Computed values

formula & system & theory & remark & vacuum-level shift ΔE$_{vac}$ from the unmodified surface, with the slab-interior potential as reference [eV] \\
\hline
AlN(10$\bar{1}$0) with one OH on each top Al and one H on each top N, after adsorption of 8.6 HCl per nm² & cell area 0.93 nm² & RPBE//r2SCAN+rVV10 & a rebuilt layer, which a real surface needn't reach; the starting surface has a lower form & 0.62 \\
initially bare anatase TiO2(001), after replacing 5.5 O per nm² by S & 1.28 nm² cell & HSE06//r2SCAN+rVV10 & the starting surface has a lower form & 1.46 \\
initially clean rutile GeO$_2$(110) with 0.9 adsorbed HBr molecules per nm² & cell area 1.07 nm² & rev-vdW-DF2//r2SCAN+rVV10 & sensitive to the slab's thickness & -0.15 \\
β-Si$_3$N$_4$(0001) with 6.0 OH and 6.0 NH per nm², after Br-for-OH exchange at 4.0 per nm² & cell area 1.50 nm² & HSE06//r2SCAN+rVV10 & the starting surface has a lower form & -0.19 \\